Q: What does B3PW91 give for NaAcPb2S4 (I4/mmm)?
A: The calculated energy band gap is 1.9 eV.

Q: What does PBEsol give for Sr2MnZnO2Se2 (Cm)?
A: The net magnetic moment μ is 0.0 μB per atom.

Task: estimate the PBEsol result for Sr5Se4Te (Immm) (+3.6% [001] uniaxial strain, lateral dimensions fixed).
Answer: ε_s 13

Task: estimate the r²SCAN result for Li2CdSiSe2STe (Cm).
Answer: ε_s 8

Task: estimate the r²SCAN result for RhCu3 (Cmmm).
Answer: ρ(300 K) 8 uOhm cm

Q: What does HSE06 give for Ba2SeH2 (I4/mmm) (-0.5% biaxial strain in the (100) plane)?
A: The calculated energy band gap is 2.9 eV.

Task: estimate the r²SCAN result for Cd3Hg2S2Te3 (Imm2) (remark: doubtful: the gap is so narrow that the bands may be inverted).
Answer: orientationally averaged effective hole mass (harmonic average) 0.378 m_0

Q: What does r²SCAN give for Pt7Pd (Fm-3m)?
A: The λ_e-ph is 0.563 and the electron mean free path at 300 K is 5.214 nm.

Q: What does r²SCAN give for B27 TiSi (sheared by +2.25% between the [100] and [010] axes)?
A: The density of electronic states g(E) within roughly 0.2 eV on either side of the Fermi level is 0.277 states/eV per atom, the energy difference ΔE with respect to the unstrained lattice is 3.589 meV per atom and the stress in shear is 3.456 GPa.

Task: estimate the HSE06 result for Cs2P2SO5 (Imm2) (+2% (001) biaxial strain).
Answer: calculated smallest direct gap 5.547 eV

Q: What does HSE06 give for MgBeSn2P2As2 (P1)?
A: The calculated smallest direct gap is 1.570 eV.

Task: estimate the HSE06 result for Mg2Cd3S5 (R3m) (+0.75% (0001) biaxial strain).
Answer: calculated smallest direct gap 2.690 eV